First-principles data

* 12-cation-layer α-Al2O3(10-10) slab (corundum, R-3c) in vacuum, NH3 adsorbed on both surfaces at 3 per 62 Å² each, indexed to lattice parameters 4.8, 4.8 and 13.0 Å: r²SCAN+rVV10 (remark: not checked against measurements) mean cation Bader charge in cation layer 1 (counted from the surface, mean of both faces) 2.49 e, mean cation Bader charge in cation layer 2 (counted from the surface, mean of both faces) 2.51 e, mean cation Bader charge in cation layer 3 (counted from the surface, mean of both faces) 2.52 e, mean cation Bader charge in cation layer 4 (counted from the surface, mean of both faces) 2.52 e, mean cation Bader charge in cation layer 5 (counted from the surface, mean of both faces) 2.52 e, mean cation Bader charge in cation layer 6 (counted from the surface, mean of both faces) 2.52 e
* InGaZnO4 (amorphous), O atom (bonded to 3 In; 3.30 Å from the defect) at an O vacancy (charge 0; the missing O was bonded to 3 In and 1 Zn; nearest metals Zn at 1.6 Å, In at 1.6 Å, In at 2.3 Å, In at 2.5 Å and Ga at 3.6 Å): HSE06 on r²SCAN geometries (remark: such values missed their lab check; a learned potential made the glass) quadrupole coupling C_Q of ¹⁷O 5.16 MHz
* O-adsorbed Al(100) (θ = 3.1 O/nm², initially adsorbate-free surface), removal of one surface atom as Al(g), 1.27 nm^2 surface supercell: r²SCAN+rVV10 (remark: not checked against measurements; a rebuilt layer, which a real surface needn't reach; an upper bound) removal energy (at the easiest site found, with any ligands taken from the surface) 4.21 eV
* BO/Ru(0001): optB88-vdW//rev-vdW-DF2 (remark: the same calculation in rev-vdW-DF2 missed its lab check) formation energy (against BH3(g), H2O(g) and H2(g)) -2.15 eV
* amorphous In-Ga-Zn oxide (In:Ga:Zn = 1:2:1), O atom (bonded to 1 Ga and 3 Zn; 2.89 Å from the defect) at an O vacancy holding one H (charge +1; as H on metal; the missing O was bonded to 1 In, 1 Ga and 1 Zn; nearest metals Ga at 1.7 Å, Zn at 1.9 Å, In at 2.9 Å, Zn at 3.5 Å and Ga at 3.5 Å): r²SCAN (remark: such values missed their lab check; a learned potential made the glass; includes a lasting rearrangement of the glass) quadrupole coupling C_Q of ¹⁷O 0.89 MHz, field-gradient asymmetry η 0.52
* NH2-functionalized α-cristobalite SiO2(101) with 4.9 groups/nm², reaction N-H* + AlCl3 → N-AlCl2* + HCl (first ligand exchange), periodic surface cell, 1.63 nm²: transition-state theory on rev-vdW-DF2//r²SCAN+rVV10 (remark: r2SCAN+rVV10 missed its lab check on barriers; a higher saddle may lie on the way; the products lie above the transition state; the surface is metastable, as it has a lower form) log10 of the rate constant of crossing the barrier in s⁻¹ (from the adsorbed state, 100 °C) -2.3, log10 of the rate constant of crossing the barrier in s⁻¹ (from the adsorbed state, 200 °C) 0.7, log10 of the rate constant of crossing the barrier in s⁻¹ (from the adsorbed state, 300 °C) 2.6, log10 of the rate constant of crossing the barrier in s⁻¹ (from the adsorbed state, 400 °C) 3.9
* the second transition state in the aqueous cleavage of the Si-N bond of Si(NHSiH3)(NH2)2-NHSiH3 (a cluster model of silicon nitride) by acid hydrolysis with H3O⁺, 3 further explicit waters, etchant at 1 mol/L, associative path; at this point: 3 H transfers: ωB97M-V/SMD//B3LYP-D4 Si-N Wiberg bond order (bond to the leaving group) 0.76, intrinsic atomic orbital charge on the central Si 1.72 e, intrinsic atomic orbital charge on the leaving N -1.18 e
* zinc blende GaN co-doped with 12.5% Mg and 12.5% Si on the cation sites, zero stress, one Ga36Mg6Si6N48 special quasirandom structure (SQS): r²SCAN (remark: the same calculation in HSE06 missed its lab check) computed band gap (counting any defect levels) 2.3 eV